| formula | case | theory | remark | reaction energy per molecule relative to the uncoated surface and gas-phase molecules (negative = favorable) [eV] |
|---|---|---|---|---|
| bare Cu(100) surface | ordered monolayer of the thiol C2H6S (R-SH → RS* + ½ H2, R = ethyl), 3.94 molecules per nm², 1 per cell | BEEF-vdW on rev-vdW-DF2 geometries | not checked against measurements; without the metal adatoms that real thiolates bind | -1.12 |